Simulation summary

copper metavanadate [Amm2, No. 38] by MACE-MPA-0+D3(BJ) (machine-learned potential) -> V/N 14.9 Å3/atom
GaCd$_{2}$AgS$_{2}$Se$_{2}$ [Cm, No. 8] by HSEsol -> calculated VBM–CBM gap 0.87 eV